compound & symmetry & functional & binding energy E$_{bind}$ of the lowest momentum-direct exciton [eV] & lowest optically allowed excitonic transition energy [eV] & refractive index n at 589 nm with electron-hole interaction \\
\hline
C2H8N2 & P21/c & HSE06+BSE & 1.017 & 4.782 & 1.714 \\